Calculated properties

Ni<sub>2</sub>CuGe<sub>4</sub> (#166) | DFT-r2SCAN | field gradient Vzz (Ni) 0.18 ×10²¹ V/m² | field gradient's asymmetry (Ni) 0.00 | quadrupole coupling size (Ni) 0.694 MHz | highest NQR line (Ni) 0.347 MHz | field gradient Vzz (Cu) -5.13 ×10²¹ V/m² | field gradient's asymmetry (Cu) 0.00